According to DFT-r2SCAN, orthorhombic CuZn2 [Cmcm] has a width of hyperbolic range of 0.00 eV and a mean interband ε2 from 800 to 2500 nm of 7.6. At the DFT-r2SCAN level, hexagonal Laves phase ZrV2 shows a width of hyperbolic range of 0.00 eV and a mean interband ε2 from 800 to 2500 nm of 49. At the DFT-r2SCAN level, orthorhombic Y2Au3Zn2 [Cmcm] shows a width of hyperbolic range of 0.00 eV and a mean interband ε2 from 800 to 2500 nm of 53. At the DFT-r2SCAN level, tetragonal NiCu2Zn [P4/mmm] shows a width of hyperbolic range of 0.00 eV and a mean interband ε2 from 800 to 2500 nm of 32. At the DFT-r2SCAN level, orthorhombic ScNi5Zn7 [Imm2] shows a width of hyperbolic range of 0.00 eV and a mean interband ε2 from 800 to 2500 nm of 42. According to DFT-r2SCAN, orthorhombic MoNiRh [Imm2] has a width of hyperbolic range of 0.00 eV and a mean interband ε2 from 800 to 2500 nm of 49. According to DFT-r2SCAN, hexagonal Zr5SnSb3 [P63/mcm] has a width of hyperbolic range of 0.00 eV and a mean interband ε2 from 800 to 2500 nm of 41. At the DFT-r2SCAN level, rhombohedral ZrCo3B2 [R-3m] shows a width of hyperbolic range of 0.00 eV and a mean interband ε2 from 800 to 2500 nm of 39. At the DFT-r2SCAN level, monoclinic Ca8AuGa2 [C2/m] shows a width of hyperbolic range of 0.00 eV and a mean interband ε2 from 800 to 2500 nm of 34. At the DFT-r2SCAN level, monoclinic Ni4ZnSi [C2/m] shows a width of hyperbolic range of 0.00 eV and a mean interband ε2 from 800 to 2500 nm of 33. At the DFT-r2SCAN level, Sr3In8Sn3 [Immm] shows a width of hyperbolic range of 0.00 eV and a mean interband ε2 from 800 to 2500 nm of 57. According to DFT-r2SCAN, tetragonal BaRh4Si4 [I4/m] has a width of hyperbolic range of 0.00 eV and a mean interband ε2 from 800 to 2500 nm of 33. According to DFT-r2SCAN, monoclinic Mg2Rh2Ga3 [C2/m] has a width of hyperbolic range of 0.00 eV and a mean interband ε2 from 800 to 2500 nm of 37. At the DFT-r2SCAN level, tetragonal La2Rh4Ge3Sb [P-4m2] shows a width of hyperbolic range of 0.00 eV and a mean interband ε2 from 800 to 2500 nm of 35. According to DFT-r2SCAN, tetragonal Mg5Rh4Au [P4/mmm] has a width of hyperbolic range of 0.00 eV and a mean interband ε2 from 800 to 2500 nm of 30. According to DFT-r2SCAN, orthorhombic Ba3Zn8In3 [Immm] has a width of hyperbolic range of 0.00 eV and a mean interband ε2 from 800 to 2500 nm of 50. According to DFT-r2SCAN, La8IrIn2 [C2/m] has a width of hyperbolic range of 0.00 eV and a mean interband ε2 from 800 to 2500 nm of 44. According to DFT-r2SCAN, orthorhombic YScB4 [Immm] has a width of hyperbolic range of 0.00 eV and a mean interband ε2 from 800 to 2500 nm of 2.2. According to DFT-r2SCAN, Ru2AgZn9 [P4/mmm] has a width of hyperbolic range of 0.00 eV and a mean interband ε2 from 800 to 2500 nm of 32. At the DFT-r2SCAN level, La2Zn2N3 [C2/m] shows a width of hyperbolic range of 0.75 eV and a mean interband ε2 from 800 to 2500 nm of 1.2. According to DFT-r2SCAN, monoclinic La3Cu4Ge2 [C2/m] has a width of hyperbolic range of 0.00 eV and a mean interband ε2 from 800 to 2500 nm of 32. At the DFT-r2SCAN level, monoclinic CaAu2In2 [P21/m] shows a width of hyperbolic range of 0.00 eV and a mean interband ε2 from 800 to 2500 nm of 43. According to DFT-r2SCAN, La5Zn2Ga5 [C2/m] has a width of hyperbolic range of 0.00 eV and a mean interband ε2 from 800 to 2500 nm of 40. According to DFT-r2SCAN, Sr2Mg5In5 [Pmmm] has a width of hyperbolic range of 0.00 eV and a mean interband ε2 from 800 to 2500 nm of 44.